[r²SCAN+rVV10] a-Ta0.78Hf0.17Si0.05O2.39 (remark: a learned potential made the glass): specific heat capacity in the harmonic approximation at 100 K = 0.125 J/g·K, specific heat capacity in the harmonic approximation at 150 K = 0.184 J/g·K, specific heat capacity in the harmonic approximation at 200 K = 0.231 J/g·K, specific heat capacity in the harmonic approximation at 250 K = 0.266 J/g·K, specific heat capacity in the harmonic approximation at room temperature = 0.293 J/g·K, specific heat capacity in the harmonic approximation at 400 K = 0.329 J/g·K
[r²SCAN+rVV10] amorphous Ge44Te50Se6 (remark: a learned potential made the glass): specific heat capacity in the harmonic approximation at 500 K = 0.245 J/g·K, specific heat capacity in the harmonic approximation at 600 K = 0.246 J/g·K
[r²SCAN] Co0.6Hf0.19B0.16Si0.05 metallic glass (remark: a learned potential made the glass): specific heat capacity in the harmonic approximation at 100 K = 0.173 J/g·K, specific heat capacity in the harmonic approximation at 150 K = 0.232 J/g·K, specific heat capacity in the harmonic approximation at 200 K = 0.267 J/g·K, specific heat capacity in the harmonic approximation at 250 K = 0.289 J/g·K, specific heat capacity in the harmonic approximation at room temperature = 0.303 J/g·K, specific heat capacity in the harmonic approximation at 400 K = 0.319 J/g·K
[r²SCAN+rVV10] amorphous Al43Y38Hf19 oxide (remark: a learned potential made the glass): specific heat capacity in the harmonic approximation at 500 K = 0.541 J/g·K, specific heat capacity in the harmonic approximation at 600 K = 0.562 J/g·K
[r²SCAN+rVV10] a-Sn0.62Ga0.26W0.12O1.99 (remark: a learned potential made the glass): specific heat capacity in the harmonic approximation at 500 K = 0.452 J/g·K, specific heat capacity in the harmonic approximation at 600 K = 0.469 J/g·K
[r²SCAN+rVV10] a-Te0.62Se0.29Si0.09 (remark: a learned potential made the glass): specific heat capacity in the harmonic approximation at 500 K = 0.234 J/g·K, specific heat capacity in the harmonic approximation at 600 K = 0.236 J/g·K
[r²SCAN] amorphous Fe63B14Co13Ti10 (remark: a learned potential made the glass): specific heat capacity in the harmonic approximation at 100 K = 0.241 J/g·K, specific heat capacity in the harmonic approximation at 150 K = 0.336 J/g·K, specific heat capacity in the harmonic approximation at 200 K = 0.391 J/g·K, specific heat capacity in the harmonic approximation at 250 K = 0.423 J/g·K, specific heat capacity in the harmonic approximation at room temperature = 0.444 J/g·K, specific heat capacity in the harmonic approximation at 400 K = 0.468 J/g·K
[r²SCAN] Fe0.73B0.22Si0.05 metallic glass (remark: a learned potential made the glass): specific heat capacity in the harmonic approximation at 100 K = 0.228 J/g·K, specific heat capacity in the harmonic approximation at 150 K = 0.334 J/g·K, specific heat capacity in the harmonic approximation at 200 K = 0.400 J/g·K, specific heat capacity in the harmonic approximation at 250 K = 0.443 J/g·K, specific heat capacity in the harmonic approximation at room temperature = 0.472 J/g·K, specific heat capacity in the harmonic approximation at 400 K = 0.505 J/g·K
[r²SCAN+rVV10] a-Ta0.73Al0.27O2.23 (remark: a learned potential made the glass): specific heat capacity in the harmonic approximation at 500 K = 0.398 J/g·K, specific heat capacity in the harmonic approximation at 600 K = 0.415 J/g·K
[r²SCAN] W-Mo metallic glass (20 at.% Mo, balance W) (remark: a learned potential made the glass; some cells are partly ordered): specific heat capacity in the harmonic approximation at 100 K = 0.105 J/g·K, specific heat capacity in the harmonic approximation at 150 K = 0.126 J/g·K, specific heat capacity in the harmonic approximation at 200 K = 0.136 J/g·K, specific heat capacity in the harmonic approximation at 250 K = 0.141 J/g·K, specific heat capacity in the harmonic approximation at room temperature = 0.143 J/g·K, specific heat capacity in the harmonic approximation at 400 K = 0.146 J/g·K
[r²SCAN+rVV10] amorphous Ge37Sn13Te29Se21 (remark: a learned potential made the glass): specific heat capacity in the harmonic approximation at 500 K = 0.257 J/g·K, specific heat capacity in the harmonic approximation at 600 K = 0.258 J/g·K
[r²SCAN+rVV10] a-Ta0.73Hf0.19Nb0.08O2.4 (remark: a learned potential made the glass): specific heat capacity in the harmonic approximation at 500 K = 0.353 J/g·K, specific heat capacity in the harmonic approximation at 600 K = 0.366 J/g·K